Calculated properties

Task: estimate the HSE06 result for VNbSiGe (Pmm2) (remark: without LO-TO splitting).
Answer: highest zone-center phonon frequency 364 cm⁻¹

Q: What does r2SCAN give for triclinic RbLi2BiBr3Cl3 (P1) (biaxial ε_∥ = -0.5%, (100) plane)?
A: The computed smallest direct gap is 4.077 eV.

Q: What does r2SCAN give for monoclinic ordered InSiTe1.5S1.5 (Cm) (remark: doubtful: it includes the strain energy of another functional's geometry)?
A: The energy of mixing from InSiTe3 and InSiS3 in the P-31m structure is 21.54 meV/atom.

Task: estimate the PBEsol result for sinoite (disilicon dinitride oxide) (-1.5% uniaxial deformation along [001], cell otherwise fixed).
Answer: energy relative to the unstrained cell 2.754 meV/atom and uniaxial stress, positive in tension -4.617 GPa

Q: What does r2SCAN give for tetragonal PtPdSi4 (P4/mmm)?
A: The density of states within about 0.2 eV of the Fermi level is 0.286 states/eV per atom.

Task: estimate the PBEsol result for rhombohedral ordered Ga0.5Al0.5N (R3m) (biaxial ε_∥ = +2%, (0001) plane).
Answer: lowest optical phonon at the zone centre (negative if imaginary) 178.7 cm⁻¹, mean lattice thermal conductivity at 300 K 112.0 W/(m K), lattice thermal conductivity across the c axis at 300 K 124.8 W/(m K), lattice thermal conductivity along the c axis at 300 K 86.42 W/(m K) and mean lattice thermal conductivity at 300 K with a single isotope of each element 118.6 W/(m K)

Q: What does SevenNet-0 (machine-learned potential) give for tetragonal LiLa2CuO2S2 (P-4m2) (biaxial ε_∥ = +1.6%, (100) plane)?
A: The energy relative to the unstrained cell is 3.743 meV/atom and the mean in-plane stress, positive in tension is 2.123 GPa.

Task: estimate the r2SCAN result for trigonal ordered Ga0.5Al2.5N2P (P3m1) (at p = 3 GPa).
Answer: lowest optical phonon at the zone centre (negative if imaginary) 66.45 cm⁻¹